magnesium dititanate (#63) | DFT (r2SCAN) | valence-band separation Ev1 − Ev2 0.38 eV
TlNaS₂O₇ (#2) | DFT (r2SCAN) | valence-band separation Ev1 − Ev2 0.01 eV
BaZrGe2O7 (C2) | DFT (r2SCAN) | valence-band separation Ev1 − Ev2 0.06 eV
B17H17S2 (P-1) | r2SCAN+rVV10 | valence-band separation Ev1 − Ev2 0.01 eV
YNaSi₂O₆ (#15) | DFT (r2SCAN) | valence-band separation Ev1 − Ev2 0.00 eV
AgRbH₂Br₄ (#23) | r2SCAN+rVV10 | valence-band separation Ev1 − Ev2 0.38 eV
C₁₅H₁₇O₄P (#4) | r2SCAN+rVV10 | valence-band separation Ev1 − Ev2 0.03 eV
RhHgTlF₆ (#149) | DFT (r2SCAN) | valence-band separation Ev1 − Ev2 0.05 eV
NaSrYBr6 (P-31c) | r2SCAN+rVV10 | valence-band separation Ev1 − Ev2 0.04 eV
InZnAsSe (#160) | r2SCAN+rVV10 | valence-band separation Ev1 − Ev2 0.00 eV
Pd₃NiS₄ (#84) | DFT (r2SCAN) | valence-band separation Ev1 − Ev2 0.00 eV
Nb₂ZrZnO₈ (#3) | DFT (r2SCAN) | valence-band separation Ev1 − Ev2 0.16 eV
C26H34Br4Ru2 (P-1) | r2SCAN+rVV10 | valence-band separation Ev1 − Ev2 0.00 eV
InY₂K₃S₆ (#12) | r2SCAN+rVV10 | valence-band separation Ev1 − Ev2 0.00 eV
ThKCsBr₆ (#163) | r2SCAN+rVV10 | valence-band separation Ev1 − Ev2 0.00 eV
YSeO₃Cl (#62) | DFT (r2SCAN) | valence-band separation Ev1 − Ev2 0.00 eV
Li4Ga3Si3O12Br (P-43n) | DFT (r2SCAN) | valence-band separation Ev1 − Ev2 0.00 eV
Ba₂UO₁₀P₂ (#2) | DFT (r2SCAN) | valence-band separation Ev1 − Ev2 0.04 eV
Zn₂P₃Cl (#15) | DFT (r2SCAN) | valence-band separation Ev1 − Ev2 0.39 eV
TlYCl6 (R-3) | r2SCAN+rVV10 | valence-band separation Ev1 − Ev2 0.00 eV
ZnBaTl₂F₆ (#148) | DFT (r2SCAN) | valence-band separation Ev1 − Ev2 0.05 eV
NbAu₃Te₂Se₂ (#35) | r2SCAN+rVV10 | valence-band separation Ev1 − Ev2 0.00 eV
B₆Sb (#166) | DFT (r2SCAN) | valence-band separation Ev1 − Ev2 0.00 eV
C36H22F10 (P-1) | r2SCAN+rVV10 | valence-band separation Ev1 − Ev2 0.26 eV